Computed values

Q: What does HSE06-D3(BJ)//r2SCAN+rVV10 give for the etch step (*O)SiF3 + HCl(g) → *OH + SiClF3(g) (HCl breaking the last Si-O back bond; once the site has reacted with 2 HF) on amorphous SiO2 with 4.1 F per nm² (at the Si that starts bonded to F at 1.56, F at 1.57, F at 1.57 and O at 1.60 Å, whose 1.60 Å bond breaks, 1.45 nm² cell) (remark: one edge is a state of the slab's back; one patch of a glass that a learned potential made; one site of one small amorphous model; the surface is metastable, as it has a lower form)?
A: The lowest unoccupied level of the slab (after the step, with any gaseous product gone, relative to vacuum) is -1.83 eV.

Task: estimate the r2SCAN meta-GGA result for an O atom (bonded to 2 In, 1 Ga and 1 Zn; 3.84 Å from the defect) at an O vacancy holding one H (charge -1; as H on metal; the missing O was bonded to 1 In, 1 Ga and 1 Zn; nearest metals Ga at 1.8 Å, Zn at 1.9 Å, Zn at 2.5 Å, In at 2.7 Å and Ga at 3.6 Å) in non-crystalline In–Ga–Zn oxide with [In]:[Ga]:[Zn] = 2:1:2 (remark: such values missed their lab check; a learned potential made the glass; it may ionize in a larger cell; metals trap two of the electrons, and in HSE06 such forms are almost never as stable as charge +1).
Answer: quadrupole coupling C_Q of ¹⁷O -3.06 MHz and field-gradient asymmetry η 0.26

Q: What does r2SCAN on HSE06 geometries give for the Cu–Al complex (Cu_{i}–Al_{Hf}) in monoclinic hafnium oxide (charge +3, spin 1/2, about C1 symmetry, nucleus: Al with 6 O at 1.85 to 2.18 Å and 1 Cu at 2.53 Å, part of the defect, 2.96 Å from the atom with the most spin)?
A: The quadrupole coupling eQVzz/h of ²⁷Al is 5.13 MHz and the net spin on the atom (in its Voronoi cell) is -0.002 electrons.

Task: estimate the r2SCAN meta-GGA result for the Ca–B complex (Ca_{Ga}–B_{Ga}) in hexagonal gallium nitride (ground-state configuration in each charge state) (remark: not checked against measurements).
Answer: relaxation volume (charge -1, Fermi level at the valence band top) 2.1 Å³, relaxation volume (charge -1, Fermi level at the conduction band bottom) -3.7 Å³, slope of the formation energy with tensile biaxial strain in the (001) plane (charge -1, Fermi level at the valence band top) -113 meV/%, slope of the formation energy with tensile strain under uniaxial stress along [100] (charge -1, Fermi level at the valence band top, minimum over orientations) -85 meV/% and slope of the formation energy with tensile strain under uniaxial stress along [100] (charge -1, Fermi level at the valence band top, maximum over orientations) 57 meV/%

Task: estimate the PBEsol on r2SCAN+rVV10 geometries result for perovskite CaTiO3 with 4 K on the Ca site and 4 Ta on the Ti site in 8 formula units (SQS, no configurational averaging, zero stress, space group: P1, pseudocubic axes: a ≤ b ≤ c) (remark: not checked against measurements).
Answer: mean Born effective charge of Ti along a 6.92 e, mean Born effective charge of Ti along b 6.67 e, mean Born effective charge of Ti along c 6.60 e, mean Born effective charge of Ta along a 8.21 e, mean Born effective charge of Ta along b 8.15 e and mean Born effective charge of Ta along c 7.90 e

Q: What does r2SCAN + T-matrix and Boltzmann transport give for a Fe interstitial in cubic diamond (carbon) (defects of charge +2, ignoring scattering from mobile carriers) (remark: this method missed its lab check on dopants that give free carriers; rough, as it's largely extrapolated to long waves)?
A: The lattice thermal conductivity at 300 K (1e21 defects/cm³) is 97.0 W/(m K).

Q: What does r2SCAN meta-GGA give for an O atom (bonded to 2 Ga and 1 Zn; 2.99 Å from the defect) at an O vacancy holding two H (charge 0; as two H on metals; the missing O was bonded to 3 Ga; nearest metals Ga at 1.8 Å, Ga at 2.1 Å, Ga at 2.2 Å, Zn at 3.4 Å and Ga at 3.5 Å) in amorphous gallium zinc oxide with an atomic Ga:Zn ratio of 2:1 (remark: not checked against measurements; a learned potential made the glass; with the core hole its sign may differ)?
A: The initial-state O 1s binding-energy shift (relative to its element's mean in the defect-free film) is -0.19 eV and the initial-state O 1s binding-energy shift (relative to the same atom without the defect) is -0.29 eV.

Task: estimate the HSE06 on r2SCAN geometries result for a Zn atom (bonded to 4 O at 1.95 to 1.97 Å) in amorphous indium zinc oxide with an atomic In:Zn ratio of 1:3 (defect-free quenched configuration #6) (remark: such values missed their lab check; a learned potential made the glass).
Answer: quadrupole coupling C_Q of ⁶⁷Zn 10.8 MHz

Q: What does RPBE//r2SCAN+rVV10 give for the ligand transfer F* + AlCl(CH3)2 → Cl* + AlF(CH3)2, which hands Cl to a top Sn atom (originally bonded to 5 O and 1 F) on fluorinated rutile SnO2(110) (9.3 F/nm²) (cell area 1.29 nm²) (remark: not checked against measurements; other bonds change too; sensitive to the slab's thickness)?
A: The reaction energy (from the separated reactants to the separated products) is -0.29 eV.

Q: What does HSE06 hybrid DFT give for the F-for-O substitution in amorphous In-Ga oxide with 1 In to every 5 Ga (on a host O site, original nearest neighbours Ga (1.83 Å), Ga (1.85 Å) and In (2.13 Å)) (remark: a learned potential made the glass; not checked against measurements; one site in one model)?
A: The Fermi level, counted upwards from the conduction band minimum, at which the ion takes two electrons and parts into a neutral O vacancy and a distant ion (charge +1) is 0.31 eV.

Task: estimate the r2SCAN meta-GGA result for Cu substituting for Al at the coincidence interface of IrAl(110) with O-terminated α-quartz SiO2(0001) (one solute atom per 1.27 nm², matched at 10:6 surface cells, rotated by 0°, SiO2 strained by 1.4% and -0.6%) (remark: not checked against measurements; an idealized interface, with no sites tried inside the SiO2; the partner has distorted; the host has moments that may be an artifact).
Answer: segregation energy from a substitutional site in bulk IrAl (negative if bound) (most stable site) 0.84 eV

Q: What does GGA-PBEsol give for O diffusion along the coincidence interface of W(001) with TiN(001) (periodic interface cell with 8:9 surface cells, 45° between the lattices, TiN strain -0.2% × -0.2%) (remark: the same calculation in r2SCAN missed its lab check; an idealized interface)?
A: The energy of the substitutional O above the most stable state of O there is 0.72 eV and the energy of the interstitial O above the most stable state of O there is 0.00 eV.

Q: What does r2SCAN+rVV10//rev-vdW-DF2 give for the reaction AlH2* + CuI* → AlH2I* + Cu* on Al/Cu-terminated θ-CuAl2(101) (remark: this method puts whole depositions too far uphill)?
A: The reaction energy (each species adsorbed separately) is 0.10 eV.

Task: estimate the ωB97M(2) with measured sublimation enthalpies result for the reaction Ir(CH2CHCH2)(CO)3(g) + HCHO(g) → Ir(s) + CH2CCH2(g) + 4 CO(g) + 3/2 H2(g) (remark: the same calculation in ωB97M-V missed its lab check).
Answer: reaction enthalpy at 298 K 3.22 eV

Task: estimate the LAK on r2SCAN geometries result for an In atom (bonded to 5 O; 3.08 Å from the defect) (the higher in coupling of 2 such) at an O vacancy with one H 3.6 Å away (charge -1; as H on metal; the missing O was bonded to 1 In, 2 Ga and 1 Zn; the metals nearest to the vacant site are Ga at 1.3 Å, In at 1.7 Å, Zn at 2.7 Å, Ga at 3.1 Å and Zn at 3.3 Å) in non-crystalline In–Ga–Zn oxide with [In]:[Ga]:[Zn] = 2:1:3 (remark: such values missed their lab check, which had only other elements; a learned potential made the glass; metals trap two of the electrons, and in HSE06 such forms are almost never as stable as charge +1).
Answer: quadrupole coupling C_Q of ¹¹⁵In 182 MHz

Q: What does optB88-vdW//rev-vdW-DF2 give for the reaction Al(C2H5)3* → Al(C2H5)2* + C2H5* on Al-terminated γ-TiAl(110) precovered with 17.5 F per nm² (A = 1.37 nm²) (remark: the same calculation in rev-vdW-DF2 missed its lab check on clean surfaces' barriers; the layer has a lower arrangement that the search missed; the barrier may be too high, as the path starts above the reactants' lowest state; the surface itself rearranges; the search may have missed a lower arrangement of the layer; may include a further rebuilding of the surface; it binds differently on the clean surface)?
A: The energy of the transition state less that on the clean surface, both relative to the gas is 0.53 eV.